Calculated properties

Task: estimate the HLE16 result for KMgCuSe₂ (P2/c, monoclinic).
Answer: electron band mass 0.42 m_e

Task: estimate the mBEEF result for In₃GaAl₂P₆ (Pmm2, orthorhombic).
Answer: electron band mass 0.18 m_e

Task: estimate the HSE06+D3(BJ) result for I3BrCl4 (Pm) (remark: doubtful).
Answer: electron band mass 1.59 m_e

Task: estimate the HSEsol+SOC result for Mg2GeZn2O5 (R3m).
Answer: electron band mass 0.75 m_e

Q: What does rVV10 give for Sc₂Se₃ (Pnma, orthorhombic) (remark: doubtful: the gap is so narrow that the bands may be inverted)?
A: The electron band mass is 0.66 m_e.

Task: estimate the PBEsol result for ordered Na₀.₆Li₀.₄I (Imm2, orthorhombic).
Answer: electron band mass 0.29 m_e

Q: What does rMGGAC give for Bi₂S₂Se (R3̄m, rhombohedral)?
A: The electron band mass is 0.25 m_e.

Q: What does r2SCAN give for Sr2SeS5 (P1)?
A: The electron band mass is 0.53 m_e.

Task: estimate the optPBE-vdW result for LuH₂Br (R3̄m, rhombohedral) (remark: doubtful).
Answer: electron band mass 0.65 m_e

Task: estimate the r2SCAN+D4 result for CdPSeS₂ (C2/m, monoclinic).
Answer: electron band mass 0.27 m_e

Task: estimate the LDA result for HgZn2S3 (P63mc).
Answer: electron band mass 0.10 m_e

Task: estimate the PBEsol result for ZnGa₂SnN₄ (I4̄, tetragonal).
Answer: electron band mass 0.09 m_e

Q: What does vdW-DF3-opt2 give for CaAl2S4 (R-3m)?
A: The electron band mass is 0.27 m_e.

Task: estimate the r2SCAN result for SrCaMo2O8 (I-4).
Answer: electron band mass 2.73 m_e

Task: estimate the HSE06 result for CsRb₂TlCl₆ (R3, rhombohedral).
Answer: electron band mass 1.03 m_e

Task: estimate the PBEsol+D3(BJ) result for Al₃P₂As (Imm2, orthorhombic) (remark: doubtful).
Answer: electron band mass 0.31 m_e

Task: estimate the PBEsol result for Mg2CdSnS4 (R3m).
Answer: electron band mass 0.30 m_e

Q: What does LDA give for CsScO₂ (P6₃/mmc, hexagonal)?
A: The electron band mass is 0.41 m_e.

Task: estimate the PBEsol result for BaZn₂O₃ (Immm, orthorhombic).
Answer: electron band mass 0.29 m_e

Q: What does PBEsol give for Hg₃Al₃S₃IBr₂ (P31m, trigonal)?
A: The electron band mass is 0.26 m_e.

Q: What does r2SCAN give for ordered AgAlS₀.₅Se₁.₅ (C2, monoclinic)?
A: The electron band mass is 0.18 m_e.

Task: estimate the HSE06 result for Sr2PtO4 (Cmmm).
Answer: electron band mass 1.45 m_e

Task: estimate the LDA result for Al7P5As2 (R3m).
Answer: electron band mass 0.32 m_e

Task: estimate the HSE06 result for K₅H₄Cl (Immm, orthorhombic).
Answer: electron band mass 0.60 m_e